Simulation summary

Calculations on La2CoP2Se (P-6m2, no. 187) with DFT (LDA) (remark: doubtful: it includes the strain energy of another functional's geometry) yield a ΔHf of -0.60 eV atom⁻¹. With DFT-PBEsol, we obtain for Co2NiSi6 (Cmcm) a ΔHf of -0.57 eV atom⁻¹. Calculations on L12 NbRu3 (Pm-3m, no. 221) with DFT-PBEsol yield a ΔHf of -0.12 eV atom⁻¹. With DFT (LDA), we obtain for L12 Fe3Ge a ΔHf of -0.10 eV atom⁻¹. Calculations on Ta3Zr2C5 (I4/mmm, no. 139) with DFT-r2SCAN yield a ΔHf of -0.86 eV atom⁻¹. Calculations on CdPTe3 (C2/m) with RPBE+D3 (remark: doubtful: it includes the strain energy of another functional's geometry) yield a ΔHf of -0.09 eV atom⁻¹. With PET-OMat-S (machine-learned potential), we obtain for Al3AsP2 (P3m1, no. 156) a ΔHf of -0.57 eV atom⁻¹. Calculations on SeS (P1) (P1 order with 33% unlike pairs) with PET-MAD-S 1.6 (machine-learned potential) (remark: doubtful: it includes the strain energy of another functional's geometry) yield a ΔHf of 0.05 eV atom⁻¹. Calculations on IrPd3Si4 (Pm, no. 6) with DFT-PBEsol (remark: doubtful: it includes the strain energy of another functional's geometry) yield a ΔHf of -0.65 eV atom⁻¹. Calculations on AuBiCl4 (C2/m) with PET-MAD-S 1.6+D3(BJ) (machine-learned potential) yield a ΔHf of -0.76 eV atom⁻¹. Calculations on SrSbO3 (Pm-3m, no. 221) with DFT-PBEsol yield a ΔHf of -2.00 eV atom⁻¹. With DFT (LDA), we obtain for VIrSi (F-43m, no. 216) a ΔHf of -0.60 eV atom⁻¹. Calculations on SnSi2Ge3 (Cm) (Cm order with 50% unlike pairs) with DFT-PBEsol yield a ΔHf of 0.06 eV atom⁻¹. With WC, we obtain for Pb2Sc2Se5 (P3m1, no. 156) (P3m1-ordered, unlike-pair fraction 29%) (remark: doubtful: it includes the strain energy of another functional's geometry) a ΔHf of -1.05 eV atom⁻¹. Calculations on MnFePt2 (Pmmm, no. 47) with DFT-PBEsol (remark: not the ground state; doubtful: it includes the strain energy of another functional's geometry) yield a ΔHf of -0.16 eV atom⁻¹. With rev-vdW-DF2, we obtain for SnBi2Te4 (R-3m, no. 166) a ΔHf of -0.25 eV atom⁻¹. In the lab, SnBi2Te4 (R-3m) shows a formation enthalpy of -170.5 kJ/mol, or -0.2524 eV/atom (298 K, EMF).